Calculated properties

DFT-r2SCAN run on NiSiO3 (space group C2/c) finished: formation energy = -2.25 eV/atom
r2SCAN+rVV10 run on Ca3Cu4Ge4 (space group Immm) finished: formation energy = -0.44 eV/atom
DFT-r2SCAN run on Ga3Ir(NO2)4(NO3)16 (space group P1) finished: formation energy = -0.35 eV/atom
DFT-r2SCAN run on YGaTeO6 (space group P-31c) finished: formation energy = -2.25 eV/atom
r2SCAN+rVV10 run on TlVO3 (space group Pbcm) finished: formation energy = -2.12 eV/atom
DFT-r2SCAN run on ZrTaSi (space group I4/mmm) finished: formation energy = -0.76 eV/atom
r2SCAN+U run on double perovskite NaGdMgWO6 finished: formation energy = -2.89 eV/atom
DFT-r2SCAN run on Co3ZnGa4 (space group Pmmm) finished: formation energy = -0.07 eV/atom
DFT-r2SCAN run on Ti16CoC8As7 (space group Amm2) finished: formation energy = -0.93 eV/atom
DFT (LDA) run on HfTe3 (space group P21/m) finished: formation energy = -0.64 eV/atom
DFT-r2SCAN run on MnCo5Al4 (space group P4/mmm) finished: formation energy = -0.45 eV/atom
DFT-r2SCAN run on W23Rh48Pt (space group Pm), no spin finished: formation energy = -0.26 eV/atom